Simulation summary

- gas-phase dissociative ionization e⁻ + Hf(OMe)4(NCMe) → Hf(OMe)4⁺ + MeCN + 2 e⁻, NCMe: acetonitrile: ωB97M-V//ωB97X-D3(BJ) (remark: not checked against measurements) thermochemical threshold energy at 0 K 9.43 eV
- the gas-phase dissociative ionization e⁻ + BF3 → BF2 + F⁺ + 2 e⁻: CCSD(T)//ωB97X-D3(BJ) (remark: not checked against measurements) thermochemical threshold energy at 0 K 24.65 eV
- reaction MoClBr4(g) + e⁻ → MoClBr3⁺(g) + Br⁻(g) + e⁻: CCSD(T)//ωB97X-D3(BJ) (remark: not checked against measurements; some of this molecule's thresholds have a large triples correction) thermochemical threshold energy at 0 K 6.47 eV
- the gas-phase ion-pair formation e⁻ + GaBr3(CO) → GaBr2(CO)⁺ + Br⁻ + e⁻: ωB97M-V//ωB97X-D3(BJ) (remark: not checked against measurements) thermochemical threshold energy at 0 K 7.60 eV
- gas-phase DEA channel GeH3(SH) + e⁻ → GeH3⁻ + SH: CCSD(T)//ωB97X-D3(BJ) (remark: not checked against measurements) thermochemical threshold energy at 0 K 1.68 eV
- the gas-phase ion-pair formation e⁻ + RhH(PF3) → Rh(PF3)⁺ + H⁻ + e⁻: PBE0-D3(BJ)//ωB97X-D3(BJ) (remark: not checked against measurements) thermochemical threshold energy at 0 K 9.80 eV
- the gas-phase dissociative electron attachment e⁻ + HfCp(NMe2)3 → Hf(NMe2)3 + Cp⁻: B2GP-PLYP-D3(BJ)//ωB97X-D3(BJ) (remark: not checked against measurements) thermochemical threshold energy at 0 K 2.68 eV
- gas-phase dissociative electron attachment e⁻ + PCl2(NEtMe) → PCl(NEtMe)⁻ + Cl: CCSD(T)//ωB97X-D3(BJ) (remark: not checked against measurements) thermochemical threshold energy at 0 K 2.19 eV
- gas-phase dissociative electron attachment e⁻ + ZrCl3(OMe) → ZrCl3⁻ + OCH3: ωB97M-V//ωB97X-D3(BJ) (remark: not checked against measurements; a ground state's spin is unsure) thermochemical threshold energy at 0 K 3.52 eV
- dissociative electron attachment to gas-phase Sn(SH)3 forming SH⁻ and Sn(SH)2: CCSD(T)//ωB97X-D3(BJ) (remark: not checked against measurements) thermochemical threshold energy at 0 K -1.06 eV
- process WCl3Br2(g) + e⁻ → WCl3Br(g) + Br⁺(g) + 2e⁻: ωB97M-V//ωB97X-D3(BJ) (remark: not checked against measurements) thermochemical threshold energy at 0 K 13.60 eV
- gas-phase dissociative electron attachment e⁻ + MoCp(CO)2 → MoCp(CO)⁻ + CO: B2GP-PLYP-D3(BJ)//ωB97X-D3(BJ) (remark: not checked against measurements; a ground state's spin is unsure) thermochemical threshold energy at 0 K 1.57 eV
- gas-phase dissociative ionization e⁻ + AuMe(CO) → Au(CO)⁺ + CH3 + 2 e⁻: PBE0-D3(BJ)//ωB97X-D3(BJ) (remark: not checked against measurements) thermochemical threshold energy at 0 K 11.03 eV
- gas-phase DEA channel CoF(CO)2 + e⁻ → CoF(CO)⁻ + CO: ωB97M-V//ωB97X-D3(BJ) (remark: not checked against measurements; spin-contaminated) thermochemical threshold energy at 0 K -0.67 eV
- the gas-phase dissociative electron attachment e⁻ + P(O)H → PO + H⁻: r2SCAN-D4//ωB97X-D3(BJ) (remark: not checked against measurements) thermochemical threshold energy at 0 K 2.01 eV
- H⁻ production by DEA to gas-phase WO2H2 with WO2H as the neutral fragment: PBE0-D3(BJ)//ωB97X-D3(BJ) (remark: not checked against measurements) thermochemical threshold energy at 0 K 2.76 eV